Simulation summary

Ir2NiRu5Cu4 [Cm]
functional: HSE
volume: 13 Å³ per atom